DFT results

Br₃LiSn in #11; DFT (PBEsol) (remark: without LO-TO splitting); highest zone-center phonon: 334 cm⁻¹
Sc2O2S in P-3m1; DFT (PBEsol); calculated band gap: 1.94 eV
C₂SnZr in #156; r2SCAN meta-GGA; density: 5.967 g/cm³; mean distance to the nearest neighbour: 2.191 Å; lattice constant a: 3.640 Å; lattice constant c: 5.673 Å; mean distance from the Sn site to its 4 nearest neighbours: 2.203 Å
AlGaIn₂Sb₄ in #82; HSE06 hybrid DFT; density: 5.288 g/cm³; mean distance to the nearest neighbour: 2.709 Å; lattice constant a: 6.354 Å; lattice constant c: 12.65 Å; mean distance from Sb to its 4 nearest neighbours: 2.750 Å
ILaPt in #164, +2.25% biaxial strain in (0001), no Poisson relaxation; MGGAC; calculated smallest direct gap: 1.207 eV
Al₂InN₃ in #164; DFT (PBEsol); lowest optical phonon at the zone centre (negative if imaginary): 154.8 cm⁻¹; mean lattice thermal conductivity at 300 K: 14.89 W/(m K); lattice thermal conductivity across the c axis at 300 K: 16.07 W/(m K); lattice thermal conductivity along the c axis at 300 K: 12.55 W/(m K); mean lattice thermal conductivity at 300 K with a single isotope of each element: 14.91 W/(m K)
Ti6Mn4CoPd in I4/mmm; DFT (PBEsol) (remark: without LO-TO splitting); highest zone-center phonon: 345 cm⁻¹
MoNbSe₃Te in #156; r2SCAN+rVV10 (remark: doubtful: two programs disagree under rVV10); magnetic moment: 0.14 μB per atom